Computed values

According to r²SCAN, CsRbBi2 in P21 has a net magnetic moment μ of 0.00 Bohr magnetons per atom.

At the r2SCAN+rVV10 level, In3AsTe3 in Cm shows a net magnetic moment μ of 0.00 Bohr magnetons per atom.

According to r²SCAN, La2PdPtO5 in P2/m has a net magnetic moment μ of 0.00 Bohr magnetons per atom.

At the r²SCAN level, CuAl₃Se in P-3m1 shows a net magnetic moment μ of 0.00 Bohr magnetons per atom.

At the r²SCAN level, TiOF in P4/mmm (remark: the magnetic order is undecided) shows a net magnetic moment μ of 0.00 Bohr magnetons per atom.

According to r²SCAN, NaPrCd2S4 in P-3m1 (remark: 4f moments left out) has a net magnetic moment μ of 0.00 Bohr magnetons per atom.

According to r2SCAN0, Rb3ReO5 in P-421m has a net magnetic moment μ of 0.00 Bohr magnetons per atom.

At the r²SCAN level, LiMgAlP₂ in I-4 shows a net magnetic moment μ of 0.00 Bohr magnetons per atom.

According to r²SCAN, MnGe3O8 in Immm has a net magnetic moment μ of 0.00 Bohr magnetons per atom.

At the r²SCAN level, NaLiSrMgF₆ in Pc shows a net magnetic moment μ of 0.00 Bohr magnetons per atom.

At the r²SCAN level, Hf₂Os₄SnGe in R-3m shows a net magnetic moment μ of 0.00 Bohr magnetons per atom.

At the r²SCAN level, YHf₂N in P6₃/mmc (remark: the magnetic order is undecided) shows a net magnetic moment μ of 0.31 Bohr magnetons per atom.

At the r2SCAN+U level, La₇Mo₇O₃₀ in P-1 (remark: the magnetic order is undecided) shows a net magnetic moment μ of 0.07 Bohr magnetons per atom.

According to HSE06, Al₇BN₈ in Cm has a net magnetic moment μ of 0.00 Bohr magnetons per atom.

According to r²SCAN, MnFeGe in I4mm has a net magnetic moment μ of 1.86 Bohr magnetons per atom.

According to HSE06, Rb₂WO₃(SeO₃) in Pnma has a net magnetic moment μ of 0.00 Bohr magnetons per atom.

According to HSE06, CaYbSe₂ in R-3m has a net magnetic moment μ of 0.00 Bohr magnetons per atom.

According to r²SCAN, monoclinic CoGe has a net magnetic moment μ of 0.00 Bohr magnetons per atom.

At the r2SCAN+rVV10 level, Cu₄MoO₅ in I-4 shows a net magnetic moment μ of 0.00 Bohr magnetons per atom.

At the HSEsol level, LaMg₃Sb₃ in Pnma shows a net magnetic moment μ of 0.00 Bohr magnetons per atom.

According to r²SCAN, ZrNb₂Pb in P4₂/mmc has a net magnetic moment μ of 0.00 Bohr magnetons per atom.

According to r²SCAN, V2ReMn in Fm-3m has a net magnetic moment μ of 0.04 Bohr magnetons per atom.

At the HSEsol level, Tc₃GaAl₂Si₃ in Pmmn shows a net magnetic moment μ of 0.00 Bohr magnetons per atom.

At the HSE06 level, BeMoO4 in F-43m shows a net magnetic moment μ of 0.00 Bohr magnetons per atom.

According to r2SCAN+rVV10, YSe₂S in Cmcm has a net magnetic moment μ of 0.00 Bohr magnetons per atom.

According to r2SCAN+rVV10, HgBeTe₂ in I-42d has a net magnetic moment μ of 0.00 Bohr magnetons per atom.

According to r²SCAN, Ti4C2ON in R-3m has a net magnetic moment μ of 0.00 Bohr magnetons per atom.

At the r²SCAN level, SrHgB₂O₅ in P-1 shows a net magnetic moment μ of 0.00 Bohr magnetons per atom.

At the r²SCAN level, Hf₄InGaC₂ in Pmma shows a net magnetic moment μ of 0.00 Bohr magnetons per atom.

At the r²SCAN level, TaAlSi in Cmcm shows a net magnetic moment μ of 0.00 Bohr magnetons per atom.

According to r²SCAN, MnSn₂Sb₃Te₂ in R-3m has a net magnetic moment μ of 0.55 Bohr magnetons per atom.

According to r²SCAN, Sc₂IrPt in Fm-3m has a net magnetic moment μ of 0.00 Bohr magnetons per atom.